Q: What does HSE12s give for a two-dimensional structure of 4H-CdBr2 (2-layer)?
A: The computed lowest direct bandgap is 4.459 eV and the hole eff. mass (directional harmonic avg.) is 0.992 m_0.
Experimentally, bulk CdBr2 (R-3m) has a band gap of 4.5 eV.

Task: estimate the DFT-HSE06 result for SrCa2O3 (10-10) (P-3m1) (6.0 Å thin film).
Answer: computed lowest direct bandgap 1.550 eV